DFT results

HISS gives orthorhombic Ba$_4$Zn$_3$CdSn$_4$ [Imm2] a calculated band gap of 0.00 eV.
PET-MAD-S 1.6+D3(BJ) (machine-learned potential) gives La3CuSnSe7 [P6_3, No. 173] (-3% [11-20] uniaxial strain) (remark: doubtful) an energy relative to the unstrained cell of 3.918 meV/atom and a uniaxial stress, positive in tension of -1.557 GPa.
rev-vdW-DF2 gives InGaAlBP4 [I-4] a volume of 19.3 Å³ per atom.
SevenNet-l3i5 (machine-learned potential) gives rhombohedral BaLiCu$_2$ [R3m] an elastic constant C44 of 8.27 GPa, a Poisson's ratio (Hill average) of 0.301, a longitudinal speed of sound in a polycrystal of 3.193 km/s, a transverse speed of sound in a polycrystal of 1.704 km/s and an elastic Debye temperature of 197.6 K.